Q: What does DFT (PBEsol) give for BaAl2PbO6 (space group R-3)?
A: The conduction-band effective mass is 0.47 m0.

Task: estimate the rVV10 result for C14H12N2S4 (space group P-1) (at 2 gigapascals) (remark: doubtful).
Answer: conduction-band effective mass 1.08 m0

Q: What does r2SCAN meta-GGA give for Pb3SnMgTe5 (space group R3m) (-3% uniaxial strain along [11-20], other dimensions held)?
A: The conduction-band effective mass is 0.16 m0.

Q: What does DFT-LDA give for CdBiAsO5 (space group P-1) (+3% (001) biaxial strain)?
A: The conduction-band effective mass is 1.25 m0.

Task: estimate the r2SCAN meta-GGA result for Ga6As5Sb (space group Pm).
Answer: conduction-band effective mass 0.04 m0

Q: What does rVV10 give for chrysene (C18H12) (at 1.5 gigapascals)?
A: The conduction-band effective mass is 1.09 m0.

Q: What does r2SCAN meta-GGA give for MnPtO3 (space group R-3)?
A: The conduction-band effective mass is 2.08 m0.

Q: What does r2SCAN+D3(BJ) give for PS3F (space group Pc) (+2.4% (100) biaxial strain)?
A: The conduction-band effective mass is 1.42 m0.